Computed values

compound, symmetry, system, theory, lowest optical phonon frequency at Γ (imaginary shown as negative) [cm^-1]
In4SSe3, "R3m, no. 160", at 1 GPa, rVV10, 23.55
Ag2As2MgZn, "P-4m2, no. 115", -, HSE12s, 31.63